Simulation summary

Crystal & Space group & System & Method & Remark & Result \\
\hline
Tm6Ni2Sn & Immm & - & DFT-r2SCAN & - & ratio of the second-greatest to the greatest of the three principal plasma energies 0.97; share of sunlight that a flat surface absorbs 44 %; transmittance of daylight through a film 10 nm thick 27 %; plasmonic quality −ε1/ε2 at 633 nm 0.11; reflectance at 633 nm 55 %; contrast of the reflectance between polarisations at 633 nm 14 points \\
Ti3O5 & C2/m & wavelength: 633, thickness: 10 & DFT-r2SCAN & only rough, in a semimetal & ratio of the second-greatest to the greatest of the three principal plasma energies 0.37 \\